First-principles data

r2SCAN predicts that Sb diffusing interstitially in TiN (titanium nitride) (Fm-3m, No. 225) has a Bader charge of Sb in the lowest-energy configuration of -0.88 e, a Sb magnetic moment in the lowest-energy configuration of 0 μ_B, a defect-induced volume change upon relaxation, lowest-energy state of 32.8 Å3, a shortest Sb–Ti interatomic distance in the most stable configuration of 2.42 Å and a shortest Sb–N interatomic distance in the most stable configuration of 2.84 Å.
r2SCAN gives Sb_Ta in TaB2 (tantalum boride) (P6/mmm, No. 191) a Bader charge on Sb of 1.14 e, a magnetic moment on the Sb atom of 0 μ_B, a relaxation volume of 8.2 Å3, a shortest antimony-boron distance of 2.48 Å and a shortest antimony-tantalum distance of 3.12 Å.
r2SCAN gives an extra Sb atom in amorphous Ru46W28N26 (relaxed from the largest voids, mean over sites) (remark: a learned potential made the glass) a q_Bader(Sb) at the lowest-barrier saddle point of 0.35 e, a Sb Bader volume in the transition state for the lowest-barrier migration hop of 19.2 Å3, a magnetic moment of Sb at the saddle point of the jump with the lowest migration barrier of 0 μ_B and a distance between Sb and the closest neighboring atom at the saddle point of the lowest-barrier jump of 2.51 Å.
r2SCAN predicts that a single interstitial Sb atom in a-W36Si14N50 (largest-void insertion with ionic relaxation, mean of the per-site values) (remark: a learned potential made the glass) has a q_Bader(Sb) at the lowest-barrier saddle point of 0.37 e, a Sb Bader volume in the transition state for the lowest-barrier migration hop of 21.5 Å3, a magnetic moment of Sb at the saddle point of the jump with the lowest migration barrier of 0 μ_B and a distance between Sb and the closest neighboring atom at the saddle point of the lowest-barrier jump of 2.32 Å.
r2SCAN predicts that Sb_Cu in Cu-Al compound CuAl2 (I4/mcm, No. 140) has a Bader charge on Sb of -1.68 e, a magnetic moment on the Sb atom of 0 μ_B, a relaxation volume of 21.9 Å3, a shortest antimony-copper distance of 2.48 Å and a shortest antimony-aluminum distance of 2.81 Å.